Relaxed structures from a DFT study of an O vacancy near the interface of amorphous HfO2 on amorphous SiO2 (model 2)

They can include metastable forms and reference structures, such as a clean host or a free molecule. Learned potentials proposed many of the starting structures, and made any amorphous part.

A reaction's end (H2Hf40O150Si35), relaxed in r2SCAN:
227
Lattice="11 0 0 0 11 0 0 0 24.807" pbc="T T T"
O 3.123 1.641 0.033
Hf 7.724 1.751 0.348
O 4.96 9.341 0.424
O 7.261 7.999 0.498
O 2.428 9.873 0.46
Hf 1.398 0.713 0.686
O 0.726 7.669 0.717
O 8.702 3.334 1.062
Hf 6.62 4.493 1.098
O 5.301 6.151 1.127
Hf 8.602 9.259 1.321
O 4.517 3.834 1.424
Hf 10.517 4.199 1.487
Hf 4.507 1.856 1.645
O 0.278 2.204 1.629
Hf 3.341 5.54 1.608
O 8.224 0.219 1.75
Hf 5.398 8.008 1.833
O 3.363 7.735 1.947
O 6.508 2.289 2.019
O 1.536 4.489 2.145
Hf 1.544 8.69 2.167
O 0.647 10.649 2.241
O 9.892 8.52 2.522
O 2.733 1.248 2.598
O 7.363 5.303 2.659
O 6.825 9.21 2.835
O 5.098 0.301 2.899
O 10.228 5.485 3.001
Hf 7.051 0.361 3.383
Hf 0.659 1.392 3.534
O 1.148 7.236 3.582
O 3.253 5.645 3.652
O 5.397 7.205 3.907
Hf 1.252 5.162 4.018
Hf 10.109 7.3 4.049
O 2.288 9.629 4.151
Hf 3.602 0.189 4.316
O 0.012 3.204 4.362
Hf 7.174 5.537 4.556
O 7.547 1.784 4.698
O 10.188 0.77 4.762
O 8.236 7.305 4.82
O 7.886 10.141 4.915
O 1.969 1.322 5.049
O 5.499 4.436 4.997
Hf 6.456 8.604 5.006
O 4.454 1.899 5.057
O 4.984 10.01 5.234
O 10.719 8.889 5.269
O 8.118 4.08 5.395
Hf 4.237 6.013 5.402
O 10.975 5.974 5.498
O 2.423 4.543 5.646
Hf 9.439 2.602 5.656
Hf 6.173 2.686 5.959
Hf 1.657 8.972 5.963
O 6.251 6.678 6.132
Hf 9.475 10.373 6.125
Hf 2.903 2.738 6.215
O 3.055 7.507 6.191
O 2.829 10.428 6.829
O 6.048 0.921 7.041
O 6.341 8.94 7.032
O 8.922 1.094 7.097
O 10.012 3.813 7.216
O 4.533 3.151 7.254
Hf 0.077 5.569 7.403
O 8.915 8.964 7.535
O 0.333 10.133 7.455
Hf 4.873 10.27 7.518
O 4.381 5.705 7.62
O 7.155 3.278 7.744
Hf 7.476 7.377 7.745
O 1.005 7.554 7.728
O 1.833 2.189 7.775
O 9.404 6.502 8.044
O 1.845 5.043 8.246
Hf 2.983 6.876 8.327
Hf 1.721 0.212 8.641
Hf 7.301 1.256 8.713
Hf 10.489 8.583 8.735
Hf 5.334 4.176 8.799
O 7.02 5.561 8.783
O 3.946 8.658 8.761
Hf 8.725 4.299 8.929
O 3.635 0.562 9.049
O 6.08 10.607 9.118
Hf 1.511 3.417 9.494
O 10.72 4.613 9.485
O 7.145 8.099 9.506
O 0.535 1.554 9.747
O 5.883 2.38 9.707
O 8.831 2.44 9.652
O 3.523 3.503 9.946
O 1.696 9.592 10.012
O 10.24 10.026 10.164
O 8.047 0.153 10.372
O 2.918 6.784 10.379
O 10.746 7.435 10.402
O 5.176 5.382 10.453
Hf 9.851 0.996 10.823
Hf 4.425 1.405 10.793
O 8.656 5.407 10.768
Hf 3.499 8.744 10.818
Hf 6.558 9.639 10.809
Hf 6.831 6.498 10.915
O 1.491 4.524 11.242
O 4.59 10.386 11.224
O 5.327 8.004 11.265
Hf 10.633 5.447 11.395
Hf 3.475 5.041 11.579
O 2.671 1.717 11.748
Hf 0.259 9.005 11.706
O 7.926 8.111 11.8
O 10.013 3.415 11.94
O 5.973 1.28 12.12
O 0.37 0.427 12.205
O 2.15 9.041 12.607
O 8.669 1.38 12.687
O 4.763 3.924 12.687
O 0.369 7.067 12.724
O 6.501 5.923 12.785
Si 1.624 1.238 12.882
O 7.255 10.172 12.897
O 7.48 3.569 13.002
O 9.825 9.395 13.028
Si 7.135 0.812 13.06
Si 8.959 2.988 13.07
Si 8.318 8.889 13.141
O 2.785 6.004 13.223
Si 6.141 4.466 13.337
O 1.148 2.469 13.82
O 0.35 4.951 13.767
Si 1.33 6.282 13.812
O 2.386 0.268 13.934
Si 2.317 9.688 14.122
O 9.676 3.12 14.523
O 7.967 8.117 14.494
O 6.944 1.173 14.601
Si 0.251 3.543 14.591
O 3.696 9.101 14.667
O 6.068 4.449 14.956
O 1.093 9.354 15.152
O 1.375 6.846 15.337
O 8.326 5.75 15.677
O 5.959 9.998 15.684
Si 8.517 7.373 15.815
Si 6.109 0.594 15.855
O 4.584 1.172 15.933
O 10.042 7.802 15.995
Si 4.626 9.134 15.965
O 0.758 3.874 16.08
Si 7.09 4.78 16.146
Si 0.621 8.091 16.075
O 5.117 7.636 16.237
O 7.445 3.456 16.965
O 2.795 2.636 17.083
O 7.631 7.848 17.099
O 6.861 0.992 17.204
O 6.257 5.648 17.245
O 3.818 9.613 17.275
Si 4.238 1.933 17.36
Si 6.155 7.238 17.392
Si 1.431 3.383 17.466
O 0.934 8.3 17.652
Si 6.478 2.498 17.916
O 0.244 2.541 18.222
O 1.865 4.544 18.538
H 5.822 4.84 18.461
O 3.905 0.876 18.578
Si 3.616 10.31 18.722
O 5.582 7.514 18.846
O 5.721 4.004 18.973
Si 0.855 9.056 19.103
O 2.117 10.037 19.208
O 7.258 2.187 19.307
O 10.566 10.027 19.277
O 9.553 4.248 19.508
Si 10.562 2.956 19.639
H 6.06 4.13 19.877
O 4.592 9.69 19.853
Si 2.002 4.368 20.158
Si 5.231 8.268 20.223
O 8.143 10.798 20.178
O 9.684 1.796 20.311
Si 8.1 1.393 20.379
O 0.844 8.038 20.365
O 7.827 6.149 20.499
O 9.088 8.387 20.497
Si 9.484 9.941 20.479
O 0.807 3.356 20.615
O 3.438 3.786 20.624
Si 9.057 5.117 20.788
O 1.849 5.772 20.898
O 4.285 7.307 21.113
O 6.58 8.483 21.058
Si 7.915 7.609 21.24
O 10.286 6.015 21.255
Si 0.689 6.783 21.373
O 5.946 4.032 21.613
O 7.399 1.81 21.785
Si 4.35 3.91 21.948
O 10.037 10.343 21.943
O 8.546 4.141 21.978
Si 7.214 3.313 22.367
O 4.228 2.451 22.676
O 3.974 5.277 22.746
Si 4.314 6.89 22.688
O 8.244 7.479 22.824
O 0.846 7.113 22.939
O 3.886 10.717 23.212
O 5.787 7.023 23.303
O 3.449 8.06 23.446
Si 9.979 10.8 23.489
Si 4.245 1.218 23.703
O 8.856 0.917 23.819
O 0.407 0.452 23.865
O 6.88 3.2 23.944
Si 7.237 6.994 23.996
Si 3.677 9.447 24.275
Si 0.927 6.484 24.446
O 9.615 9.586 24.508
O 7.608 5.569 24.57
O 5.532 1.161 24.723
O 10.834 5.295 24.72
O 2.383 5.838 24.737

A reaction's end (H2Hf40O150Si35), relaxed in r2SCAN:
227
Lattice="11 0 0 0 11 0 0 0 24.807" pbc="T T T"
O 3.106 1.714 0.02
Hf 7.735 1.731 0.275
O 4.948 9.408 0.436
O 7.237 8.022 0.471
O 2.414 9.925 0.463
O 0.801 7.657 0.609
Hf 1.404 0.757 0.715
O 8.743 3.303 0.98
Hf 6.639 4.479 1.075
O 5.33 6.16 1.165
Hf 8.602 9.239 1.332
O 4.558 3.831 1.463
Hf 10.539 4.201 1.465
Hf 4.525 1.85 1.622
O 8.245 0.211 1.715
O 0.28 2.225 1.683
Hf 3.383 5.537 1.659
Hf 5.384 8.039 1.821
O 6.546 2.254 1.967
O 3.36 7.75 1.951
Hf 1.506 8.678 2.125
O 1.555 4.487 2.165
O 0.645 10.66 2.253
O 9.95 8.491 2.481
O 2.749 1.249 2.591
O 7.398 5.219 2.659
O 6.826 9.219 2.827
O 5.118 0.32 2.909
O 10.236 5.47 2.992
Hf 7.074 0.378 3.354
Hf 0.645 1.381 3.561
O 1.145 7.231 3.561
O 3.248 5.66 3.694
O 5.406 7.2 3.908
Hf 1.249 5.155 4.029
Hf 10.111 7.292 4.042
O 2.277 9.633 4.156
Hf 3.601 0.189 4.305
O 0.009 3.197 4.408
Hf 7.166 5.526 4.542
O 7.528 1.792 4.696
O 10.165 0.764 4.775
O 8.22 7.303 4.753
O 7.874 10.145 4.912
O 5.488 4.431 5.004
Hf 6.451 8.604 5.008
O 1.967 1.308 5.058
O 4.438 1.892 5.079
O 4.956 9.989 5.244
O 10.703 8.883 5.266
O 8.103 4.085 5.42
Hf 4.242 6.013 5.429
O 10.964 5.979 5.501
Hf 9.421 2.601 5.669
O 2.41 4.535 5.666
Hf 6.154 2.682 5.972
Hf 1.646 8.967 5.953
O 6.263 6.67 6.139
Hf 9.456 10.365 6.137
Hf 2.887 2.73 6.233
O 3.036 7.498 6.206
O 2.801 10.412 6.853
O 6.325 8.928 7.042
O 6.021 0.913 7.052
O 8.894 1.083 7.105
O 9.99 3.804 7.234
O 4.514 3.157 7.272
Hf 0.06 5.558 7.408
O 8.897 8.943 7.54
O 0.302 10.123 7.465
Hf 4.851 10.253 7.52
O 4.375 5.71 7.649
O 0.979 7.54 7.744
O 1.814 2.183 7.794
O 7.126 3.271 7.767
Hf 7.452 7.364 7.775
O 9.378 6.481 8.054
O 1.825 5.031 8.263
Hf 2.957 6.866 8.34
Hf 1.694 0.202 8.644
Hf 7.268 1.244 8.724
Hf 10.472 8.574 8.748
Hf 5.313 4.167 8.831
O 6.993 5.551 8.815
O 3.921 8.648 8.771
Hf 8.702 4.293 8.942
O 3.603 0.553 9.068
O 6.055 10.582 9.121
Hf 1.486 3.409 9.52
O 10.699 4.612 9.494
O 7.142 8.084 9.545
O 5.844 2.356 9.724
O 8.8 2.427 9.657
O 0.505 1.542 9.755
O 3.5 3.498 9.982
O 1.662 9.58 10.021
O 10.205 10.009 10.182
O 8.011 0.143 10.383
O 2.907 6.77 10.396
O 10.734 7.427 10.423
O 5.172 5.344 10.519
Hf 9.822 0.982 10.826
Hf 4.371 1.4 10.805
O 8.638 5.412 10.791
Hf 3.472 8.738 10.821
Hf 6.53 9.63 10.821
Hf 6.807 6.491 10.967
O 4.562 10.38 11.233
O 1.465 4.527 11.264
O 5.297 7.992 11.275
Hf 10.61 5.457 11.396
Hf 3.443 5.046 11.628
Hf 0.23 9.005 11.735
O 2.615 1.744 11.772
O 9.995 3.384 11.9
O 7.886 8.113 11.861
O 0.345 0.393 12.208
O 5.889 1.298 12.16
O 2.139 9.016 12.616
O 8.604 1.377 12.67
O 7.406 3.576 12.836
O 4.707 3.985 12.812
O 0.303 7.059 12.767
Si 1.578 1.223 12.902
O 6.482 5.956 12.86
O 7.2 10.19 12.916
Si 8.88 2.998 12.98
O 9.788 9.41 13.049
Si 7.072 0.827 13.07
Si 8.278 8.921 13.183
O 2.72 6.019 13.258
Si 6.138 4.48 13.374
O 0.316 4.917 13.8
O 2.392 0.252 13.914
O 1.028 2.41 13.863
Si 1.262 6.269 13.855
Si 2.359 9.671 14.121
O 9.527 3.153 14.455
O 6.889 1.206 14.616
Si 0.111 3.504 14.59
O 7.924 8.232 14.581
O 3.763 9.098 14.641
O 6.254 4.35 14.992
O 1.157 9.344 15.173
O 1.28 6.823 15.386
O 8.398 5.854 15.661
Si 5.972 0.711 15.843
O 4.451 1.268 15.798
O 5.911 10.098 15.819
Si 8.514 7.471 15.878
Si 4.649 9.098 15.98
O 0.449 3.758 16.141
O 10.021 7.965 16.065
Si 0.62 8.126 16.117
Si 7.265 4.789 16.161
O 5.181 7.605 16.235
O 2.129 1.951 16.857
O 7.908 3.511 16.902
Si 3.724 1.88 17.125
O 6.626 1.231 17.201
O 7.61 7.817 17.188
O 3.747 9.555 17.236
O 6.347 5.523 17.296
Si 1.119 3.067 17.435
H 4.234 3.217 17.377
Si 6.155 7.116 17.43
O 0.967 8.335 17.688
Si 7.214 2.517 17.979
O 3.948 0.897 18.409
O 0.009 2.377 18.388
O 1.931 4.152 18.356
H 5.871 4.168 18.643
Si 3.648 10.334 18.656
O 5.484 7.409 18.842
O 6.122 3.272 18.893
O 8.259 1.873 18.991
Si 0.913 9.102 19.134
O 2.171 10.095 19.225
O 10.617 10.061 19.345
O 9.631 4.17 19.694
O 4.696 9.74 19.729
Si 10.619 2.877 19.882
Si 2.105 4.284 19.975
Si 5.221 8.284 20.168
O 0.908 8.096 20.402
Si 8.365 1.386 20.515
O 3.584 3.867 20.468
O 1.83 5.774 20.481
O 7.891 6.138 20.481
O 9.133 8.357 20.489
O 8.277 10.789 20.509
O 0.994 3.3 20.635
Si 9.609 9.877 20.603
O 9.909 1.803 20.854
Si 9.111 5.138 20.878
O 6.595 8.456 20.967
O 4.209 7.469 21.119
Si 7.928 7.6 21.202
O 10.345 6.054 21.291
Si 0.797 6.734 21.269
O 7.293 2.03 21.524
O 5.945 4.257 21.703
Si 4.362 4.018 21.879
O 10.264 10.157 22.048
O 8.573 4.237 22.108
Si 7.188 3.44 22.333
O 4.198 2.552 22.63
O 3.834 5.375 22.623
Si 4.254 6.966 22.667
O 1.109 6.919 22.836
O 8.2 7.502 22.801
O 3.85 10.793 23.202
O 5.734 7.028 23.29
O 3.434 8.129 23.479
Si 9.989 10.777 23.512
O 8.733 0.8 23.663
Si 4.209 1.311 23.66
O 0.321 0.576 23.947
O 6.891 3.179 23.905
Si 7.192 7.012 23.971
Si 3.67 9.524 24.277
Si 1.04 6.423 24.394
O 7.579 5.589 24.549
O 9.659 9.588 24.568
O 5.505 1.209 24.672
O 10.918 5.268 24.686
O 2.477 5.788 24.773

A reaction's end (H2Hf40O150Si35), relaxed in HSE06:
227
Lattice="11 0 0 0 11 0 0 0 24.807" pbc="T T T"
Hf 7.732 1.79 0.297
O 4.967 9.377 0.435
O 2.441 9.892 0.439
O 7.255 8.038 0.48
Hf 1.42 0.731 0.663
O 0.73 7.701 0.704
O 8.741 3.337 1.032
Hf 6.635 4.509 1.094
O 5.319 6.162 1.152
Hf 8.621 9.287 1.26
O 4.514 3.851 1.41
Hf 10.541 4.213 1.461
Hf 4.53 1.877 1.595
O 0.308 2.216 1.623
Hf 3.354 5.554 1.612
O 8.208 0.231 1.707
Hf 5.411 8.027 1.827
O 6.519 2.345 1.946
O 3.382 7.758 1.949
O 1.552 4.505 2.14
Hf 1.569 8.706 2.152
O 0.669 10.662 2.221
O 9.857 8.533 2.505
O 2.761 1.249 2.566
O 7.38 5.269 2.676
O 6.821 9.223 2.838
O 5.137 0.36 2.891
O 10.251 5.489 2.99
Hf 7.081 0.344 3.373
Hf 0.671 1.393 3.519
O 1.144 7.256 3.562
O 3.25 5.667 3.654
O 5.419 7.197 3.906
Hf 1.254 5.17 4.009
Hf 10.111 7.311 4.02
O 2.305 9.643 4.149
Hf 3.627 0.203 4.284
O 0.015 3.195 4.353
Hf 7.177 5.526 4.561
O 7.548 1.775 4.684
O 10.199 0.766 4.753
O 8.244 7.29 4.818
O 7.9 10.131 4.907
O 1.992 1.323 5.025
O 5.499 4.428 5.002
Hf 6.465 8.6 5.002
O 4.458 1.888 5.078
O 4.99 10.009 5.221
O 10.73 8.892 5.257
O 8.092 4.054 5.417
Hf 4.244 6.002 5.401
O 10.983 5.984 5.483
Hf 9.441 2.591 5.641
O 2.43 4.525 5.625
Hf 1.668 8.965 5.948
Hf 6.181 2.676 5.964
O 6.255 6.672 6.13
Hf 9.487 10.365 6.119
Hf 2.91 2.726 6.217
O 3.051 7.49 6.192
O 2.829 10.399 6.852
O 6.345 8.928 7.029
O 6.059 0.91 7.05
O 8.93 1.087 7.079
O 10.014 3.805 7.2
O 4.541 3.143 7.254
Hf 0.075 5.558 7.384
O 8.927 8.944 7.523
O 0.335 10.115 7.462
Hf 4.88 10.261 7.521
O 4.38 5.692 7.623
Hf 7.48 7.362 7.74
O 1 7.537 7.728
O 1.844 2.159 7.778
O 7.152 3.258 7.763
O 9.399 6.474 8.032
O 1.84 5.025 8.227
Hf 2.981 6.86 8.318
Hf 1.728 0.185 8.649
Hf 7.307 1.246 8.72
Hf 10.493 8.566 8.734
Hf 5.331 4.156 8.809
O 7.015 5.545 8.781
O 3.952 8.633 8.766
Hf 8.728 4.28 8.919
O 3.641 0.525 9.053
O 6.088 10.593 9.124
Hf 1.513 3.404 9.482
O 10.723 4.59 9.474
O 7.177 8.074 9.509
O 8.848 2.415 9.649
O 5.883 2.358 9.715
O 0.549 1.537 9.761
O 3.518 3.487 9.957
O 1.708 9.56 10.026
O 10.256 10.006 10.169
O 8.058 0.135 10.374
O 2.933 6.757 10.369
O 10.751 7.418 10.399
O 5.188 5.339 10.479
O 8.659 5.384 10.74
Hf 9.861 0.966 10.828
Hf 4.443 1.349 10.788
Hf 3.511 8.712 10.813
Hf 6.58 9.603 10.803
Hf 6.839 6.469 10.909
O 1.486 4.497 11.237
O 4.617 10.343 11.231
O 5.343 7.969 11.252
Hf 10.628 5.419 11.386
Hf 3.47 5.025 11.588
Hf 0.262 8.967 11.714
O 2.709 1.64 11.76
O 7.925 8.072 11.814
O 9.972 3.438 11.976
O 5.984 1.261 12.13
O 0.391 0.375 12.209
O 2.144 8.988 12.633
O 8.672 1.363 12.701
O 4.76 3.954 12.748
O 0.332 7.007 12.73
O 6.57 5.882 12.786
Si 1.656 1.167 12.886
O 7.271 10.138 12.88
O 9.821 9.349 13.031
Si 7.144 0.774 13.057
Si 8.963 2.963 13.123
O 7.47 3.512 13.156
O 2.767 6.04 13.19
Si 8.318 8.847 13.152
Si 6.151 4.467 13.38
O 1.182 2.409 13.796
O 0.4 4.892 13.807
Si 1.32 6.252 13.824
O 2.421 0.199 13.944
Si 2.287 9.625 14.153
O 9.73 3.051 14.546
O 7.959 8.098 14.517
O 6.925 1.051 14.612
Si 0.306 3.472 14.599
O 3.604 8.968 14.777
O 6.01 4.526 15.007
O 1.017 9.36 15.145
O 1.315 6.872 15.329
H 4.165 4.691 15.522
O 8.289 5.721 15.712
O 5.881 9.879 15.685
Si 6.099 0.457 15.852
Si 8.467 7.344 15.852
O 4.643 1.163 16.024
O 3.351 4.942 15.971
Si 4.579 8.994 16.042
O 0.806 3.737 16.088
H 3.455 5.884 16.113
O 9.985 7.79 16.065
Si 0.559 8.103 16.084
Si 7.068 4.753 16.207
O 5.056 7.488 16.34
O 7.487 3.333 16.823
O 7.55 7.772 17.122
O 6.942 0.814 17.182
O 2.839 2.518 17.276
O 6.292 5.485 17.422
O 3.837 9.551 17.351
Si 4.306 1.891 17.469
Si 1.499 3.374 17.488
Si 6.125 7.076 17.493
O 0.916 8.339 17.648
Si 6.641 2.318 17.779
O 0.289 2.572 18.262
O 1.88 4.583 18.518
O 4.102 0.801 18.665
Si 3.623 10.277 18.78
O 5.558 7.488 18.905
Si 0.834 9.121 19.086
O 7.28 2.347 19.246
O 2.077 10.137 19.16
O 10.536 10.078 19.237
O 9.606 4.333 19.498
Si 10.605 3.038 19.649
O 4.484 9.605 19.954
Si 2.031 4.435 20.132
O 8.14 10.925 20.115
Si 8.109 1.516 20.344
O 9.689 1.898 20.305
Si 5.199 8.216 20.282
O 0.846 8.123 20.364
Si 9.459 10.037 20.444
O 7.855 6.232 20.469
O 9.04 8.496 20.504
O 0.845 3.432 20.631
O 3.483 3.861 20.554
Si 9.072 5.198 20.765
O 1.859 5.848 20.845
O 6.545 8.504 21.098
O 10.294 6.105 21.242
O 4.286 7.235 21.161
Si 7.906 7.665 21.243
Si 0.707 6.848 21.355
O 5.946 4.109 21.592
O 7.39 1.91 21.731
Si 4.373 3.934 21.901
O 8.553 4.224 21.949
O 10.043 10.44 21.891
Si 7.209 3.411 22.328
O 4.226 2.451 22.596
Si 4.312 6.848 22.733
O 3.943 5.244 22.773
O 8.232 7.506 22.822
O 0.885 7.14 22.926
O 3.903 10.726 23.195
O 5.791 6.958 23.335
Si 9.99 10.85 23.448
O 3.49 8.066 23.465
Si 4.251 1.241 23.649
O 0.412 0.493 23.85
O 8.853 0.946 23.771
O 6.908 3.261 23.913
Si 7.249 7.001 24.002
Si 3.7 9.467 24.267
Si 0.949 6.517 24.436
O 9.631 9.622 24.452
O 7.667 5.611 24.619
O 5.541 1.204 24.664
O 10.87 5.32 24.706
O 2.403 5.885 24.749
O 3.137 1.661 24.796

A reaction's end (H2Hf40O150Si35), relaxed in HSE06:
227
Lattice="11 0 0 0 11 0 0 0 24.807" pbc="T T T"
O 3.12 1.709 0.009
Hf 7.751 1.74 0.261
O 4.954 9.411 0.44
O 2.425 9.924 0.449
O 7.237 8.024 0.469
O 0.819 7.652 0.602
Hf 1.417 0.754 0.707
O 8.762 3.303 0.968
Hf 6.649 4.477 1.088
O 5.343 6.156 1.18
Hf 8.61 9.245 1.308
O 4.565 3.831 1.459
Hf 10.559 4.2 1.456
Hf 4.539 1.853 1.608
O 8.242 0.212 1.7
O 0.298 2.222 1.677
Hf 3.393 5.536 1.657
Hf 5.394 8.037 1.821
O 6.557 2.27 1.936
O 3.373 7.75 1.946
Hf 1.525 8.677 2.113
O 1.567 4.49 2.158
O 0.666 10.658 2.244
O 9.942 8.493 2.466
O 2.767 1.243 2.58
O 7.403 5.197 2.677
O 6.828 9.223 2.822
O 5.138 0.346 2.913
O 10.256 5.471 2.982
Hf 7.091 0.373 3.353
O 1.147 7.237 3.543
Hf 0.657 1.378 3.556
O 3.251 5.666 3.69
O 5.418 7.201 3.909
Hf 1.253 5.159 4.019
Hf 10.121 7.3 4.027
O 2.293 9.64 4.157
Hf 3.619 0.195 4.302
O 0.011 3.186 4.391
Hf 7.173 5.521 4.556
O 7.53 1.787 4.69
O 8.23 7.294 4.741
O 10.182 0.76 4.778
O 7.894 10.138 4.898
O 1.985 1.315 5.044
O 5.492 4.437 5.013
Hf 6.468 8.602 5.003
O 4.446 1.893 5.086
O 4.973 9.991 5.24
O 10.719 8.888 5.257
O 8.086 4.065 5.44
Hf 4.245 6.015 5.427
O 10.971 5.984 5.483
O 2.413 4.53 5.649
Hf 9.428 2.591 5.664
Hf 6.162 2.683 5.978
Hf 1.659 8.978 5.951
O 6.273 6.68 6.137
Hf 9.466 10.359 6.136
Hf 2.897 2.732 6.228
O 3.031 7.497 6.205
O 2.821 10.419 6.855
O 6.357 8.939 7.033
O 6.029 0.92 7.063
O 8.897 1.077 7.091
O 10.013 3.788 7.219
O 4.521 3.159 7.267
Hf 0.053 5.553 7.388
O 8.947 8.916 7.545
O 0.32 10.139 7.454
Hf 4.872 10.253 7.522
O 4.366 5.708 7.637
O 0.972 7.535 7.739
O 1.825 2.181 7.79
O 7.119 3.275 7.783
Hf 7.464 7.367 7.781
O 9.34 6.403 8.019
O 1.818 5.034 8.248
Hf 2.951 6.864 8.332
Hf 1.709 0.218 8.638
Hf 7.267 1.259 8.739
Hf 5.303 4.165 8.835
O 6.974 5.558 8.82
O 3.924 8.646 8.757
Hf 10.519 8.616 8.771
Hf 8.696 4.313 8.926
O 3.602 0.542 9.094
O 6.067 10.584 9.125
Hf 1.48 3.419 9.508
O 10.696 4.617 9.486
O 7.167 8.09 9.547
O 8.814 2.431 9.642
O 5.838 2.36 9.736
O 0.523 1.55 9.764
O 3.487 3.498 9.986
O 1.64 9.548 9.987
O 10.212 10.034 10.198
O 8.015 0.161 10.393
O 2.905 6.78 10.386
O 10.716 7.441 10.424
O 5.155 5.348 10.509
Hf 9.822 1.006 10.833
Hf 4.38 1.393 10.829
O 8.632 5.411 10.773
Hf 3.474 8.746 10.798
Hf 6.543 9.63 10.827
Hf 6.796 6.493 10.954
O 5.297 7.997 11.244
O 4.576 10.374 11.24
O 1.456 4.529 11.251
Hf 10.599 5.455 11.387
Hf 3.437 5.046 11.621
Hf 0.224 9.007 11.747
O 2.638 1.714 11.808
O 9.968 3.399 11.918
O 7.867 8.11 11.87
O 0.345 0.394 12.215
O 5.905 1.284 12.171
O 2.133 9.024 12.613
O 8.605 1.383 12.69
O 4.704 3.986 12.795
O 6.475 5.948 12.834
O 0.303 7.046 12.758
Si 1.581 1.208 12.919
O 7.4 3.572 12.909
O 7.215 10.183 12.925
Si 8.875 3 13.017
Si 7.082 0.818 13.088
O 9.782 9.389 13.054
Si 8.274 8.902 13.195
O 2.714 6.015 13.251
Si 6.119 4.492 13.386
O 0.318 4.907 13.797
Si 1.26 6.258 13.847
O 2.364 0.232 13.947
O 1.042 2.407 13.865
Si 2.332 9.651 14.133
O 9.551 3.135 14.477
O 6.884 1.172 14.636
Si 0.128 3.499 14.592
O 7.941 8.192 14.583
O 3.718 9.065 14.676
O 6.183 4.424 14.998
O 1.114 9.316 15.162
O 1.27 6.809 15.377
O 8.35 5.82 15.713
Si 5.974 0.635 15.848
O 4.439 1.152 15.799
O 5.918 10.027 15.778
Si 8.493 7.434 15.898
Si 4.636 9.066 15.991
O 0.489 3.764 16.135
O 10.005 7.909 16.099
Si 0.599 8.098 16.116
Si 7.176 4.786 16.201
O 5.144 7.571 16.262
O 2.131 1.932 16.871
O 7.779 3.465 16.89
Si 3.724 1.828 17.083
O 6.614 1.125 17.225
O 4.417 3.277 17.172
O 7.582 7.82 17.188
O 3.786 9.567 17.264
Si 1.135 3.065 17.429
O 6.319 5.525 17.362
Si 6.136 7.111 17.454
O 0.976 8.322 17.678
H 4.162 3.912 17.84
Si 7.116 2.467 17.979
O 3.935 0.913 18.419
O 0.01 2.4 18.375
O 1.962 4.136 18.362
Si 3.658 10.344 18.676
H 6.115 3.107 18.821
O 5.479 7.463 18.856
O 8.24 1.931 18.985
Si 0.922 9.086 19.122
O 2.178 10.081 19.221
O 10.629 10.043 19.33
O 9.651 4.2 19.689
O 4.693 9.775 19.773
Si 10.614 2.892 19.864
Si 2.099 4.273 19.985
Si 5.229 8.315 20.189
O 0.916 8.079 20.388
Si 8.369 1.391 20.484
O 3.586 3.853 20.456
O 1.828 5.76 20.488
O 7.9 6.154 20.493
O 9.139 8.368 20.509
O 8.292 10.797 20.454
O 0.99 3.288 20.628
Si 9.619 9.886 20.585
O 9.905 1.812 20.825
Si 9.118 5.152 20.877
O 6.603 8.474 20.987
O 4.225 7.48 21.129
Si 7.933 7.612 21.217
O 10.35 6.059 21.309
Si 0.803 6.732 21.271
O 7.298 2.014 21.508
O 5.951 4.211 21.647
Si 4.37 4.005 21.867
O 10.267 10.191 22.026
O 8.571 4.229 22.083
Si 7.195 3.425 22.314
O 4.197 2.545 22.618
O 3.862 5.367 22.604
Si 4.271 6.962 22.667
O 1.128 6.919 22.832
O 8.2 7.5 22.811
O 3.865 10.788 23.197
O 5.745 7.003 23.296
O 3.459 8.125 23.48
Si 9.998 10.789 23.498
O 8.745 0.807 23.652
Si 4.219 1.306 23.651
O 0.329 0.577 23.942
O 6.903 3.183 23.884
Si 7.199 7.003 23.98
Si 3.685 9.523 24.273
Si 1.062 6.421 24.39
O 9.662 9.596 24.544
O 7.596 5.591 24.568
O 5.514 1.216 24.656
O 10.944 5.264 24.68
O 2.498 5.789 24.763
